Q: What does rev-vdW-DF2 give for As-substituted C54-TiSi2(131) (one Ti site, 2.8 Å below the Si/Ti-terminated surface) (axes a < b < c, As relaxes off the site) (remark: metastable, as a structure with a displaced host atom lies lower)?
A: The vertical offset of As above the highest atoms of the clean substrate is -1.55 Å, the deviation of the arsenic atom from the regular lattice position is 1.43 Å, the nearest-neighbor As–Ti distance is 2.43 Å, the nearest-neighbor As–Si distance is 2.45 Å, the Bader charge on As is -0.65 e and the greatest distance moved by a host atom is 1.11 Å.

Task: estimate the rev-vdW-DF2 result for As replacing one Si atom in the outermost atomic layer of the Si-terminated (112) surface of tetragonal MoSi2.
Answer: vertical offset of As above the highest atoms of the clean substrate 0.37 Å, deviation of the arsenic atom from the regular lattice position 0.37 Å, nearest-neighbor As–Si distance 2.51 Å, nearest-neighbor As–Mo distance 2.71 Å, Bader charge on As -0.27 e and greatest distance moved by a host atom 0.12 Å

Q: What does rev-vdW-DF2 give for As in place of one Ni atom in the top plane of the Ni-terminated δ-Ni2Si(100) surface (axes b < a < c) (remark: metastable, as the impurity lies lower away from the site)?
A: The vertical offset of As above the highest atoms of the clean substrate is 0.28 Å, the deviation of the arsenic atom from the regular lattice position is 0.30 Å, the nearest-neighbor As–Ni distance is 2.56 Å, the nearest-neighbor As–Si distance is 2.58 Å, the Bader charge on As is -0.13 e and the greatest distance moved by a host atom is 0.41 Å.